Formula, Space group, Functional, Remark, Result
BaCaTe₄, "P4/nbm, no. 125", r2SCAN with spin–orbit coupling, "The undoped crystal's own electrons and holes change the coefficient by 10 μV/K or more up to 10¹⁹ per cm³ at 600 K and up to 10¹⁹ at 900 K, and the second set's often at heavier doping and lower temperature too. Those values, of which some even have their sign reversed, hang on the gap, and on giving electrons and holes the same relaxation time. r2SCAN usually makes a gap too narrow. HSE06 gives these bands a gap of 0.80 eV", "undoped conductivity over relaxation time (a, 300 K) 0.00068 ×10¹⁸ per Ω m s; undoped conductivity over relaxation time (a, 600 K) 0.18 ×10¹⁸ per Ω m s; undoped conductivity over relaxation time (a, 900 K) 1.4 ×10¹⁸ per Ω m s; undoped conductivity over relaxation time (c, 300 K) 9.9e-05 ×10¹⁸ per Ω m s; undoped conductivity over relaxation time (c, 600 K) 0.021 ×10¹⁸ per Ω m s; undoped conductivity over relaxation time (c, 900 K) 0.14 ×10¹⁸ per Ω m s"
Ta₅Mo₄Mn, "P4/mmm, no. 123", PBEsol with spin–orbit coupling, -, plasma energy 6.6 eV; root mean square Fermi speed 0.74 ×10⁶ m/s; coupling weighted logarithmic mean phonon energy 20 meV; coupling weighted root mean square phonon energy 22 meV; lambda times mean square phonon energy 110 meV²; phonon energy below which half of lambda lies 21 meV